Simulation summary

SiH4 adsorbed on Si-terminated tetragonal MoSi2(112) precovered with 4.0 N(CH3)2 per nm², surface cell area 1.24 nm²
functional: r²SCAN+rVV10//rev-vdW-DF2
remark: the same calculation in rev-vdW-DF2 missed its lab check on clean surfaces
adsorption energy (negative if bound): -0.25 eV
change in adsorption energy from the clean surface (positive if weaker): -0.03 eV

a-HfO2 (6.7 OH/nm²), reaction [C2H5O]* + MoCl5 → Cl* + [C2H5O]MoCl4 at a full inhibitor layer of ethanol (bound by EtOH + OH* → C2H5O* + H2O; 5.9 per nm²), 1.19 nm² supercell
functional: rev-vdW-DF2//r²SCAN+rVV10
remark: not checked against measurements; one patch of a glass that a learned potential made
reaction energy (from the separated reactants to the adsorbed products): -1.27 eV
reaction energy (from the separated reactants to the separated products): -0.51 eV

IGZO in R3m, Al-for-Zn substitution, ordered structure, charge state +1, phonon-carrier scattering neglected, directionally averaged
functional: HSE06 (partly with r²SCAN force constants) + T-matrix and Boltzmann transport
remark: the same calculation in r2SCAN missed its lab check on dopants that give free carriers; the defect's scattering is probably a little low; the real, disordered material conducts heat much less well
threshold defect concentration (lowering the lattice thermal conductivity at 300 K by 10%): 1.1e+20 cm⁻³

clean Co(0001), ordered monolayer of the phosphonic acid C2H7O3P (R-PO(OH)2 → RPO3H* + ½ H2, R = ethyl), molecules packed at 4.76 per nm², 1 to a cell
functional: rev-vdW-DF2
remark: this kind of calculation missed its lab check
monolayer thickness (from the uncoated surface's top atom to the molecules', not counting H): 5.5 Å